Calculated properties

thermal ALD of Ru on Ru(0001) from Ru(dmpd)2, then O2, then NH3, doses: 10 Pa for 2 s then 100 Pa for 10 s then 100 Pa for 10 s, with 5 s purges, dmpd: 2,4-dimethylpentadienyl / a mean-field microkinetic model on rev-vdW-DF2 (worse than guessing on published processes) (remark: this model missed its lab check; the model has no sink for the precursor's carbon, so any that stays limits growth; rests on which adsorbates are assumed to crowd each other; the precursor may go on decomposing, so the real window may end far lower; the film may be impure; the window has gaps) / onset temperature of the ALD window in a scan from 50 to 400 °C 225 °C